DFT results

ωB97X-D3(BJ) gives gaseous SiOBr (name: bromooxosilicon) a R_Si–O of 1.519 Å, a R_Si–Br of 2.214 Å and a bromine–silicon–oxygen angle of 125 °.
B3LYP-D4/C-PCM gives the second intermediate in the aqueous cleavage of the Si-O bond of SiF3-OGe(OH)3 (a cluster model of SiGe's oxide) by HF (3 further explicit waters, etchant at 1 mol/L, associative path; at this point: adduct) an internuclear distance of the scissile Si–O bond to the leaving group of 1.800 Å.
B3LYP-D4/C-PCM predicts that TS2 for aqueous Si–O hydrolysis of SiF3-OSiF3 (SiO2 cluster model) by H2O (3 further explicit waters, in pure water, associative path; at this point: H transfer) has an internuclear distance of the scissile Si–O bond to the leaving group of 1.683 Å and an absolute value of the imaginary frequency of 394 1/cm.
B3LYP-D4/C-PCM gives the first intermediate in the aqueous cleavage of the Si-O bond of Si(OSiH3)2(OH)-OSiH3 (a cluster model of SiO2) by water (helped by ethylenediamine) (3 further explicit waters, etchant at 1 mol/L, associative path; at this point: adduct) an internuclear distance of the scissile Si–O bond to the leaving group of 1.747 Å.
B3LYP-D4/C-PCM predicts that the first intermediate in the aqueous cleavage of the Si-O bond of Si(OSiH3)(OH)2-OSiH3 (a cluster model of SiO2) by water (helped by H2SO4) (3 further explicit waters, etchant at 1 mol/L, its parts already together, associative path; at this point: adduct) has an internuclear distance of the scissile Si–O bond to the leaving group of 1.746 Å.
B3LYP-D4/C-PCM predicts that transition state 2 of the Si(OH)F2-OSiH3 + OH⁻ reaction in aqueous solution (Si–O scission, cluster model of SiO2) (3 further explicit waters, etchant at 1 mol/L, associative path; at this point: Si-O breaks) has an internuclear distance of the scissile Si–O bond to the leaving group of 2.563 Å and an absolute value of the imaginary frequency of 106 1/cm.
B3LYP-D4/C-PCM predicts that the 1st intermediate of aq. Si-O cleavage by HF (Si(OSiH3)2Cl-OSiH3, cluster model for SiO2) (3 further explicit waters, etchant at 1 mol/L, associative path; at this point: adduct) has an internuclear distance of the scissile Si–O bond to the leaving group of 1.639 Å, a new Si–F bond length of 1.742 Å and a ∠(new bond, bond to LG) of 92 °.
B3LYP-D4/C-PCM gives the intermediate of the Si(OSiH3)(OH)2-OSiH3 + HF reaction (SiO2 cluster model, Si–O cleavage, in water) (no further explicit waters, etchant at 1 mol/L, associative path; at this point: adduct) an internuclear distance of the scissile Si–O bond to the leaving group of 1.637 Å, a new Si–F bond length of 1.682 Å and a ∠(new bond, bond to LG) of 97 °.
B3LYP-D4/C-PCM predicts that the intermediate formed during F⁻-induced Si–O scission of the SiO2 model cluster Si(OSiH3)2(OH)-OSiH3 in water (3 further explicit waters, etchant at 1 mol/L, associative path; at this point: adduct) has an internuclear distance of the scissile Si–O bond to the leaving group of 1.760 Å, a new Si–F bond length of 1.747 Å and a ∠(new bond, bond to LG) of 178 °.
B3LYP-D4/C-PCM gives the first intermediate in the aqueous cleavage of the Si-O bond of Si(OSiH3)3-OH (a cluster model of SiO2) by two HF (3 further explicit waters, etchant at 1 mol/L, its parts already together, associative path; at this point: adduct) an internuclear distance of the scissile Si–O bond to the leaving group of 1.682 Å, a new Si–F bond length of 1.747 Å and a ∠(new bond, bond to LG) of 89 °.
B3LYP-D4/C-PCM gives the third transition state in the aqueous cleavage of the Si-O bond of Si(OSiH3)F2-OSiH3 (a cluster model of SiO2) by water (helped by acetic acid) (3 further explicit waters, etchant at 1 mol/L, associative path; at this point: H transfer) an internuclear distance of the scissile Si–O bond to the leaving group of 1.831 Å and an absolute value of the imaginary frequency of 484 1/cm.
B3LYP-D4/C-PCM predicts that the transition state in the aqueous cleavage of the Si-O bond of Si(CH3)3-OSiH3 (a cluster model of a low-k organosilicate) by water (helped by F⁻) (3 further explicit waters, etchant at 1 mol/L, direct path with no adduct; at this point: Si-O forms, Si-O breaks and H transfer) has an internuclear distance of the scissile Si–O bond to the leaving group of 2.293 Å, an absolute value of the imaginary frequency of 122 1/cm, an internuclear distance of the nascent Si–O bond of 1.817 Å and a ∠(incoming group···central atom–leaving group) of 176 °.
B3LYP-D4/C-PCM gives the first transition state in the aqueous cleavage of the Si-O bond of Si(OH)F2-OSiH3 (a cluster model of SiO2) by water (helped by NH4⁺) (3 further explicit waters, etchant at 1 mol/L, associative path; at this point: Si-O forms) an internuclear distance of the scissile Si–O bond to the leaving group of 1.620 Å, an absolute value of the imaginary frequency of 118 1/cm, an internuclear distance of the nascent Si–O bond of 2.189 Å and a ∠(incoming group···central atom–leaving group) of 84 °.
B3LYP-D4/C-PCM gives the intermediate in the aqueous cleavage of the Si-O bond of Si(OSiH3)2(CH3)-OSiH3 (a cluster model of a low-k organosilicate) by H2F3⁻ (3 further explicit waters, etchant at 1 mol/L, associative path; at this point: adduct) an internuclear distance of the scissile Si–O bond to the leaving group of 1.819 Å, a new Si–F bond length of 1.780 Å and a ∠(new bond, bond to LG) of 174 °.
B3LYP-D4/C-PCM predicts that the third intermediate in the aqueous cleavage of the Si-O bond of Si(OSiH3)(OH)2-OSiH3 (a cluster model of SiO2) by water (helped by NH4⁺) (3 further explicit waters, etchant at 1 mol/L, associative path; at this point: adduct) has an internuclear distance of the scissile Si–O bond to the leaving group of 2.012 Å.
B3LYP-D4/C-PCM gives the first transition state in the aqueous cleavage of the Si-O bond of Si(C2H5)(OH)2-OSiH3 (a cluster model of a low-k film or a silane's monolayer) by HF with H3O⁺ (3 further explicit waters, etchant at 1 mol/L, its parts already together, associative path; at this point: Si-F forms and 3 H transfers) an internuclear distance of the scissile Si–O bond to the leaving group of 1.623 Å, an absolute value of the imaginary frequency of 260 1/cm, an internuclear distance of the nascent Si–F bond of 2.310 Å and a ∠(incoming group···central atom–leaving group) of 83 °.
B3LYP-D4/C-PCM predicts that TS2 for aqueous Si–O hydrolysis of Si(OH)3-OSiH3 (SiO2 cluster model) by H2O (6 further explicit waters, in pure water, associative path; at this point: H transfer) has an internuclear distance of the scissile Si–O bond to the leaving group of 1.882 Å and an absolute value of the imaginary frequency of 552 1/cm.
B3LYP-D4/C-PCM predicts that the third intermediate in the aqueous cleavage of the Si-O bond of SiF3-OGe(OH)3 (a cluster model of SiGe's oxide) by water (helped by H3PO4) (3 further explicit waters, etchant at 1 mol/L, associative path; at this point: adduct) has an internuclear distance of the scissile Si–O bond to the leaving group of 1.650 Å.
B3LYP-D4/C-PCM gives TS1 for Si–O cleavage by HF in the SiO2 cluster model Si(OSiH3)(OH)2-OH in aqueous solution (3 further explicit waters, etchant at 1 mol/L, associative path; at this point: Si-F forms and 2 H transfers) an internuclear distance of the scissile Si–O bond to the leaving group of 1.671 Å, an absolute value of the imaginary frequency of 138 1/cm, an internuclear distance of the nascent Si–F bond of 2.079 Å and a ∠(incoming group···central atom–leaving group) of 83 °.
B3LYP-D4/C-PCM gives the second intermediate in the aqueous cleavage of the Si-O bond of Si(OSiH3)F2-OSiH3 (a cluster model of SiO2) by acid hydrolysis with H3O⁺ (3 further explicit waters, etchant at 1 mol/L, associative path; at this point: adduct) an internuclear distance of the scissile Si–O bond to the leaving group of 1.866 Å.
B3LYP-D4/C-PCM gives the second transition state in the aqueous cleavage of the Si-O bond of Si(OSiH3)F2-OSiH3 (a cluster model of SiO2) by F⁻ (3 further explicit waters, etchant at 1 mol/L, associative path; at this point: Si-O forms) an internuclear distance of the scissile Si–O bond to the leaving group of 1.664 Å, an absolute value of the imaginary frequency of 77 1/cm, an internuclear distance of the nascent Si–O bond of 2.778 Å and a ∠(incoming group···central atom–leaving group) of 176 °.
B3LYP-D4/C-PCM gives the third transition state in the aqueous cleavage of the Si-O bond of Si(OSiH3)(OH)2-OSiH3 (a cluster model of SiO2) by acid hydrolysis with H3O⁺ (3 further explicit waters, etchant at 1 mol/L, associative path; at this point: Si-O breaks and H transfer) an internuclear distance of the scissile Si–O bond to the leaving group of 1.970 Å and an absolute value of the imaginary frequency of 465 1/cm.
B3LYP-D4/C-PCM predicts that the first intermediate in the aqueous cleavage of the Si-O bond of Si(OCH3)2(CH2OC(O)(C(CH3)(=CH2)))-OCH3 by acid hydrolysis with H3O⁺ (3 further explicit waters, etchant at 1 mol/L, associative path; at this point: adduct) has an internuclear distance of the scissile Si–O bond to the leaving group of 1.642 Å.
B3LYP-D4/C-PCM predicts that the third transition state in the aqueous cleavage of the Si-O bond of Si(OH)3-OAl(OH)3⁻ (a cluster model of a silicate of Al) by H3PO4 (3 further explicit waters, etchant at 1 mol/L, associative path; at this point: Si-O breaks) has an internuclear distance of the scissile Si–O bond to the leaving group of 2.145 Å and an absolute value of the imaginary frequency of 81 1/cm.
B3LYP-D4/C-PCM gives the intermediate in the aqueous cleavage of the Si-O bond of Si(OSiH3)2(CH3)-OSiH3 (a cluster model of a low-k organosilicate) by H3PO4 (3 further explicit waters, etchant at 1 mol/L, associative path; at this point: adduct) an internuclear distance of the scissile Si–O bond to the leaving group of 1.704 Å.
B3LYP-D4/C-PCM gives the second transition state in the aqueous cleavage of the Si-O bond of Si(OH)2-O in the ring Si(OH)2O(Si(OH)2O)3 (a cluster model of SiO2) by water (3 further explicit waters, in pure water, associative path; at this point: H transfer) an internuclear distance of the scissile Si–O bond to the leaving group of 1.734 Å and an absolute value of the imaginary frequency of 309 1/cm.
B3LYP-D4/C-PCM predicts that the first intermediate in the aqueous cleavage of the Si-O bond of Si(OH)3-OPO(OH)2 (a cluster model of phosphosilicate glass) by water (helped by H3PO4) (3 further explicit waters, etchant at 1 mol/L, associative path; at this point: adduct) has an internuclear distance of the scissile Si–O bond to the leaving group of 1.697 Å.
B3LYP-D4/C-PCM gives the third intermediate in the aqueous cleavage of the Si-O bond of SiF3-OSiH3 (a cluster model of SiO2) by HO2⁻ (keeping its O-O bond) (3 further explicit waters, etchant at 1 mol/L, associative path; at this point: adduct) an internuclear distance of the scissile Si–O bond to the leaving group of 1.717 Å.
B3LYP-D4/C-PCM predicts that the intermediate in the aqueous cleavage of the Si-O bond of Si(OH)3-OSi(OH)3 (a cluster model of SiO2) by OH⁻ with N(CH3)4⁺ (3 further explicit waters, etchant at 1 mol/L, its parts already together, associative path; at this point: adduct) has an internuclear distance of the scissile Si–O bond to the leaving group of 1.662 Å.
B3LYP-D4/C-PCM predicts that the second transition state in the aqueous cleavage of the Si-O bond of Si(OSiH3)F2-OSiH3 (a cluster model of SiO2) by two HF (3 further explicit waters, etchant at 1 mol/L, its parts already together, associative path; at this point: 2 H transfers) has an internuclear distance of the scissile Si–O bond to the leaving group of 1.840 Å and an absolute value of the imaginary frequency of 400 1/cm.
B3LYP-D4/C-PCM predicts that the INT2 structure on the aqueous-phase pathway for Si–O scission of Si(OSiH3)2(OH)-OH (a molecular model of SiO2) by the HF2⁻ anion (3 further explicit waters, etchant at 1 mol/L, associative path; at this point: adduct) has an internuclear distance of the scissile Si–O bond to the leaving group of 1.877 Å, a new Si–F bond length of 1.721 Å and a ∠(new bond, bond to LG) of 176 °.
B3LYP-D4/C-PCM gives the second transition state in the aqueous cleavage of the Si-O bond of SiF3-OPO(OH)2 (a cluster model of phosphosilicate glass) by water (helped by H3PO4) (3 further explicit waters, etchant at 1 mol/L, associative path; at this point: H transfer) an internuclear distance of the scissile Si–O bond to the leaving group of 1.665 Å and an absolute value of the imaginary frequency of 462 1/cm.